First-principles data

Crystal & Space group & Case & Method & Distance from the Ru atom to its nearest neighbour, Si (charge +2) [Å] & Distance from the Ru atom to its nearest neighbour, Si (charge +1) [Å] & Distance from the Ru atom to its nearest neighbour, C (charge -1) [Å] & Distance from the Ru atom to its nearest neighbour, C (charge -2) [Å] \\
\hline
4H-SiC & P63mc & interstitial Ru & DD-RSH-CAM & 2.15 & 2.14 & 1.98 & 2.09 \\